With SevenNet-0 (machine-learned potential), we obtain for MgMn4Sn [F-43m, cubic] an E_form of 0.17 eV atom⁻¹. With DFT-LDA, we obtain for CaZrSiGeO7 [P1, triclinic] (remark: doubtful: it includes the strain energy of another functional's geometry) an E_form of -3.08 eV atom⁻¹. Calculations on Zr6In3C2As [Cm, monoclinic] with optB86b-vdW (remark: doubtful: it includes the strain energy of another functional's geometry) yield an E_form of -0.67 eV atom⁻¹. Calculations on HfPt2O6 [P-31m, trigonal] with r2SCAN meta-GGA yield an E_form of -1.66 eV atom⁻¹. With r2SCAN meta-GGA, we obtain for RbPtO6Cl [P312, trigonal] an E_form of -0.24 eV atom⁻¹. With r2SCAN meta-GGA, we obtain for Hf4Al [I4/m, tetragonal] an E_form of -0.14 eV atom⁻¹. With r2SCAN meta-GGA, we obtain for Lu2CuAl3 [Cm, monoclinic] an E_form of -0.48 eV atom⁻¹. With HSE06 hybrid DFT, we obtain for Hf5Mo [Cmmm] an E_form of 0.03 eV atom⁻¹. Calculations on BaCu2P4 [I4/mmm] with BEEF-vdW yield an E_form of -0.43 eV atom⁻¹. Calculations on Mg3PtPd2 [P4/mmm, tetragonal] with r2SCAN+SOC yield an E_form of -0.77 eV atom⁻¹. With DFT-LDA, we obtain for Sc2ZrIn [Pmm2, orthorhombic] an E_form of -0.26 eV atom⁻¹. With optB86b-vdW, we obtain for Sr4SnTe5 [I4/mmm] (remark: doubtful: it includes the strain energy of another functional's geometry) an E_form of -1.49 eV atom⁻¹. Measurements on BaV2O6 (C222) find a formation enthalpy of -2282 kJ/mol (298 K). Calculations on BaV2O6 [Pbam, orthorhombic] with LAK (remark: doubtful: it includes the strain energy of another functional's geometry) yield an E_form of -2.82 eV atom⁻¹. Calculations on SrPbAlNbO6 [F-43m] with HSE06 hybrid DFT yield an E_form of -2.69 eV atom⁻¹. With r2SCAN meta-GGA, we obtain for Ge4Sn [C2/m, monoclinic] an E_form of 0.03 eV atom⁻¹. With WC, we obtain for LiSr2BiO [P4/mmm, tetragonal] (remark: doubtful: it includes the strain energy of another functional's geometry) an E_form of -1.60 eV atom⁻¹. With GGA-PBEsol, we obtain for NaBaCaAgBr6 [R3, rhombohedral] an E_form of -1.74 eV atom⁻¹. Calculations on CuAg2Al [I4/mmm, tetragonal] with optB88-vdW yield an E_form of -0.02 eV atom⁻¹. Calculations on Rb2ZnSiTe4 [I-42m, tetragonal] with OFR2 yield an E_form of -0.66 eV atom⁻¹. With rMS-RPBEl, we obtain for Cs3RbN6I2 [P4] an E_form of -0.52 eV atom⁻¹. Calculations on LiYS2 [R-3m, rhombohedral] with GGA-PBEsol yield an E_form of -1.93 eV atom⁻¹. In experiments on TlNO3 (Pnma), the formation enthalpy is -243.93 kJ/mol (298 K). With GGA-PBEsol, we obtain for TlNO3 [R3m, rhombohedral] an E_form of -0.66 eV atom⁻¹. With DFT-LDA, we obtain for W2V2CN3 [Pm, monoclinic] (remark: doubtful: it includes the strain energy of another functional's geometry) an E_form of -0.72 eV atom⁻¹. Calculations on CuAl2AsSe2 [I-4m2, tetragonal] with PET-OMat-S (machine-learned potential) yield an E_form of -0.57 eV atom⁻¹. With PET-OMat-S (machine-learned potential), we obtain for MgYCu2 [P63/mmc, hexagonal] an E_form of -0.22 eV atom⁻¹. Calculations on InGa3PAs3 [Amm2] with r2SCAN+D4 yield an E_form of -0.40 eV atom⁻¹. With r2SCAN+rVV10, we obtain for SrGa2Si2 [P-3m1, trigonal] an E_form of -0.28 eV atom⁻¹. With r2SCAN meta-GGA, we obtain for ScIrNiIn [F-43m, cubic] an E_form of -0.59 eV atom⁻¹. Calculations on BaPdSbO6 [P312, trigonal] with DFT-LDA yield an E_form of -1.72 eV atom⁻¹. Calculations on Mg3Zn2S4Te [P1, triclinic] with AM05 yield an E_form of -0.97 eV atom⁻¹. With r2SCAN meta-GGA, we obtain for RbAuTe [P63/mmc, hexagonal] an E_form of -0.78 eV atom⁻¹. Calculations on Mo4GeSn3 [P-43m, cubic] with PET-OMat-S (machine-learned potential) yield an E_form of 1.49 eV atom⁻¹.